ωB97X-V gives the transition state for MoOF4 + cyclo[CH2SiH2CH2SiH2] → MoO(CH2SiH2CH2SiH2F)F3 in the gas phase (singlet path; second reactant: a molecular model of a carbosilane ring of two Si; surface modeled: a low-k organosilicate) an unsigned imaginary frequency νi of 209 cm-1 and an overall charge on the first reactant's atoms by Hirshfeld (stockholder) partitioning of -0.07 e.